At the r2SCAN+rVV10 level, orthorhombic NbPdTe₅ (Pnma) shows a n(Te 5p) per atom summed over filled states of 4.1 and an occupied Te 5p band center relative to the Fermi level of -3.13 eV.
According to DFT (r2SCAN), rhombohedral MgMnSe₂ (R3̄m) has a net spin moment of 0.00 Bohr magnetons per atom.